Computed values

[r2SCAN with hybrid band edges] GaN/a-Nb0.6Hf0.4O1.4N0.6 interface (remark: a learned potential made the glass; this method failed a lab check: barrier for electrons): electron barrier = 0.327 eV
[r2SCAN+rVV10 with HSE06 band edges] cubic LaCd (110)/hexagonal K3Sb (10-10) contact (remark: this method failed a lab check: a barrier's change between two metals on one substrate): electron barrier = -0.38 eV, hole barrier = 1.25 eV